Q: What does DD-r2SCANH give for monoclinic AlB2N3 (space group Cm, No. 8) (pressure: 8 GPa)?
A: The computed smallest direct gap is 5.348 eV.